DFT results

DFT-r2SCAN predicts that an Ir interstitial defect (Ir_i) in alpha-quartz O2Si (P3221) (most stable geometry for each charge state) (remark: not checked against measurements) has a V_rel (q = +1, EF = VBM) of 20.1 Å3 and a relaxation volume in charge state +1 with the Fermi level at the conduction band minimum of 35.0 Å3.
DFT-r2SCAN predicts that Sn on Mo's site in MoSi2 (I4/mmm) has an Ω_rel (supercell size: 225 sites) of 12.1 Å3, a minimum interatomic distance between the defect atom and Si of 2.74 Å and a Bader net charge of the tin atom forming the defect of 0.39 e.
DFT-r2SCAN predicts that Ga-site Zr next to a vacancy on the Ga sublattice (ZrGa–VGa) in β-Ga2O3 (C2/m) (in the energetically most favorable arrangement on its migration route) (remark: depends on the cell's size; a rival form or path lies close; not checked against measurements) has a V_rel (q = -2, EF = VBM) of 9.6 Å3 and a relaxation volume in charge state -2 with the Fermi level at the conduction band minimum of -4.9 Å3.
DFT-HSE06 gives a Ge interstitial defect (Ge_i) in c-Si (most stable geometry for each charge state) a V_rel (q = +2, EF = VBM) of 16.5 Å3, a relaxation volume in charge state +2 with the Fermi level at the conduction band minimum of 10.8 Å3, a strain derivative of the defect formation energy, dE_f/dε, for biaxial tension in the (001) plane, q = +2, EF at the VBM of -127 meV/% and a strain derivative of the defect formation energy under uniaxial tension along [110], charge state +2, Fermi level at the VBM of -59 meV/%.
DFT-r2SCAN gives Si-site W (WSi) in SiTi (Pnma) an Ω_rel (supercell size: 192 sites) of 8.2 Å3, a minimum interatomic distance between the defect atom and Ti of 2.52 Å, a Δr(W), displacement of the defect atom from the site centre of 0.37 Å and a Bader net charge of the tungsten atom forming the defect of -1.00 e.
DFT-r2SCAN gives Ga-site Co (CoGa) in CuAu-I ordered In0.5Ga0.5As (P-4m2) (ordered alloy, ground-state structure in each charge state) (remark: not checked against measurements) a V_rel (q = -1, EF = VBM) of -5.6 Å3, a relaxation volume in charge state -1 with the Fermi level at the conduction band minimum of -20.9 Å3, a strain derivative of the defect formation energy, dE_f/dε, for biaxial tension in the (001) plane, q = -1, EF at the VBM of 49 meV/% and a strain derivative of the defect formation energy, dE_f/dε, for uniaxial tensile stress along [100] (tetragonal cell axes), q = -1, EF at the VBM of 24 meV/%.
DD-r²SCAN gives Zr-site Si (SiZr) in baddeleyite (O2Zr) (most stable geometry for each charge state) (remark: not checked against measurements) a V_rel (q = -1, EF = VBM) of 6.0 Å3 and a relaxation volume in charge state -1 with the Fermi level at the conduction band minimum of 5.7 Å3.
DFT-r2SCAN predicts that off-center H on Si's site in TaSi2 (P6222) (remark: another form has nearly the same energy) has an Ω_rel (supercell size: 243 sites) of -0.6 Å3, a minimum interatomic distance between the defect atom and Si of 1.69 Å, a Δr(H), displacement of the defect atom from the site centre of 1.04 Å and a Bader net charge of the hydrogen atom forming the defect of -0.57 e.
DFT-r2SCAN gives Hg on Ga's site in InGaZnO4 (P2/m) (with its cations ordered, in its lowest form at each charge) (remark: not checked against measurements) a relaxation volume in charge state 0 of 11.6 Å3.
DFT-r2SCAN gives Ir-site Si (SiIr) in AlIr (Pm-3m) an Ω_rel (supercell size: 216 sites) of 2.4 Å3, a minimum interatomic distance between the defect atom and Al of 2.61 Å and a Bader net charge of the silicon atom forming the defect of -0.91 e.
DFT-PBEsol predicts that O-site N next to a vacancy on the O sublattice (NO–VO) in rhombohedral AlLaO3 (R-3c) (in the energetically most favorable arrangement on its migration route) (remark: rough, as the host's stress is far from linear; a rival form or path lies close; not checked against measurements) has a V_rel (q = +1, EF = VBM) of 1.4 Å3 and a relaxation volume in charge state +1 with the Fermi level at the conduction band minimum of 0.2 Å3.
DFT-HSE06 gives Al-site Si next to an O interstitial (Si_Al–O_i) in α-Al2O3 (most stable geometry for each charge state) (remark: not checked against measurements) a V_rel (q = +1, EF = VBM) of 7.6 Å3, a relaxation volume in charge state +1 with the Fermi level at the conduction band minimum of 15.8 Å3, a strain derivative of the defect formation energy, dE_f/dε, for biaxial tension in the (001) plane, q = +1, EF at the VBM of -162 meV/%, a dE_f/dε for uniaxial stress ∥ [100] (ε > 0 in tension, q = +1, EF = E_VBM, min. over orientations) of -129 meV/% and a max. dE_f/dε over orientations (uniaxial stress ∥ [100], tensile ε > 0, q = +1, EF = E_VBM) of 8 meV/%.
DFT-r2SCAN predicts that off-center F on Cu's site in CuAl2 (I4/mcm) has an Ω_rel (supercell size: 192 sites) of 5.2 Å3, a minimum interatomic distance between the defect atom and Al of 1.81 Å and a Δr(F), displacement of the defect atom from the site centre of 1.48 Å.
DFT-HSE06 gives Ga-site Cu next to a H interstitial defect (Cu_Ga–H_i) in zinc blende AsGa (F-43m) (most stable geometry for each charge state) a V_rel (q = -1, EF = VBM) of 5.9 Å3, a relaxation volume in charge state -1 with the Fermi level at the conduction band minimum of -13.0 Å3, a strain derivative of the defect formation energy, dE_f/dε, for biaxial tension in the (001) plane, q = -1, EF at the VBM of -31 meV/% and a strain derivative of the defect formation energy under uniaxial tension along [110], charge state -1, Fermi level at the VBM of -15 meV/%.
DD-r²SCAN gives Hf-site Si next to a H interstitial defect (Si_Hf–H_i) in monoclinic HfO2 (most stable geometry for each charge state) (remark: not checked against measurements) a V_rel (q = -1, EF = VBM) of 10.5 Å3, a relaxation volume in charge state -1 with the Fermi level at the conduction band minimum of 9.2 Å3, a strain derivative of the defect formation energy, dE_f/dε, for biaxial tension in the (001) plane, q = -1, EF at the VBM of -99 meV/% and a strain derivative of the defect formation energy under uniaxial tension along [100], charge state -1, Fermi level at the VBM of -119 meV/%.
DFT-r2SCAN gives an As antisite on the B site next to a H interstitial defect (As_B–H_i) in cubic AsB (F-43m) (most stable geometry for each charge state) (remark: not checked against measurements) a V_rel (q = -1, EF = VBM) of 20.6 Å3, a relaxation volume in charge state -1 with the Fermi level at the conduction band minimum of 21.7 Å3, a strain derivative of the defect formation energy, dE_f/dε, for biaxial tension in the (001) plane, q = -1, EF at the VBM of -278 meV/%, a dE_f/dε for uniaxial stress ∥ [110] (ε > 0 in tension, q = -1, EF = E_VBM, min. over orientations) of -142 meV/% and a max. dE_f/dε over orientations (uniaxial stress ∥ [110], tensile ε > 0, q = -1, EF = E_VBM) of -132 meV/%.